Computed values

According to r2SCAN, IrIn2 (space group Fddd) has a compression modulus of 123 GPa.
At the r2SCAN level, AgMg2AlTe4 (space group I-42m) shows a compression modulus of 41 GPa.